DFT results

Within r2SCAN+rVV10, 3C-Ag (100) on a cubic CuI (110) substrate is found to have a shortest interatomic distance across the interface of 2.63 Å and an interface dipole of -0.191 eV.
the orthorhombic TiSi (001)/monoclinic HfO2 (10-1) contact was studied in r2SCAN+rVV10 with HSE06 band edges (remark: this method failed a lab check: a barrier's change between two metals on one substrate), where its n-type Schottky barrier height equals 1.45 eV and its p-type Schottky barrier height equals 4.21 eV.
I4/mmm Y2BiO2(001) on F-43m ZnS(100) was studied in r2SCAN+rVV10 with HSE06 band edges (remark: this method failed a lab check: a barrier's change between two metals on one substrate), where its n-type Schottky barrier height equals 1.22 eV and its p-type Schottky barrier height equals 2.19 eV.
cubic ZnS (110) on a tetragonal MnF2 (100) substrate was studied in r2SCAN+rVV10, where its W_sep equals 0.412 J/m2, its shortest interatomic distance across the interface equals 2.06 Å and its interface dipole equals -0.176 eV.
cubic TiN (100) on a cubic VN (100) substrate was studied in r2SCAN+rVV10, where its W_sep equals 3.04 J/m2, its shortest interatomic distance across the interface equals 2.03 Å and its contact potential equals -0.969 eV.
Within r2SCAN+rVV10 with HSE06 band edges, SnSe (100) [Pnma] deposited on orthorhombic TlF (100) is found to have a VBM of SnSe relative to TlF of 1.66 eV and a CBM of SnSe relative to TlF of -0.850 eV.
Within DFT-r2SCAN, the Al2O3–BaPt interface (remark: a learned potential made the glass) is found to have a Φ_m of the separated electrode of 2.19 eV and an unrelaxed interfacial separation energy per unit area of 1.48 J/m2.
Within r2SCAN+rVV10, trigonal Ti6O (0001) on a cubic GaSb (111)B substrate, coincidence cell 2 is found to have a shortest interatomic distance across the interface of 2.71 Å and an interface dipole of -0.356 eV.